Computed values

crystal & system & functional & remark & transition-state energy relative to the adsorbed state [eV] & E$_{TS}$ relative to the separated reactants [eV] \\
\hline
a-HfO$_2$ with a surface OH coverage of 6.7 per nm² & reaction C8H11O2Si* + H2O → C8H12O3Si + H* at a full inhibitor layer of trimethoxy(phenyl)silane (bound by SiPh(OMe)3 + H* → SiC8H11O2* + CH4O; 2.5 per nm²), supercell area of 1.19 nm² & HSE06-D3(BJ)//r2SCAN+rVV10 & r2SCAN+rVV10 missed its lab check on layers' densities and losses; a higher saddle may lie on the way; one patch of a glass that a learned potential made & 1.53 & 0.91 \\